First-principles data

[PET-OMat-S (machine-learned potential)] tetragonal CoFe2Ni (#119): ΔEf = 0.01 eV atom⁻¹
[GGA-PBEsol] tetragonal AlRu2Ta (#123): ΔEf = -0.64 eV atom⁻¹
[rSCAN] triclinic ordered Al1.25In0.75O3 (#1) (remark: doubtful: it includes the strain energy of another functional's geometry): ΔEf = -2.73 eV atom⁻¹
[PBE+D3(BJ)] monoclinic ordered PtS0.5SeTe0.5 (#6): ΔEf = -0.38 eV atom⁻¹